Q: What does PBEsol ΔSCF on HSE06 geometries give for a Si atom (bonded to 4 C at 1.88 to 1.89 Å; 6.4 Å into the 4H-SiC from the interface at the C face (000-1) of 4H-SiC) in a stack of SiO$_{2}$ on the {0001} faces of 4H-SiC (structural model 2) (remark: atoms' shifts narrowly missed their lab check; one small model of the interface; the frozen core made Si's shifts 12% too large in test molecules)?
A: The Si 2p binding energy shift relative to the average inside the 4H-SiC is 0.00 eV, the initial-state term of ΔE$_{B}$(Si 2p) relative to the mean E$_{B}$ inside the 4H-SiC is 0.00 eV and the final-state contribution to the Si 2p core-level shift relative to the mean line inside the 4H-SiC is 0.00 eV.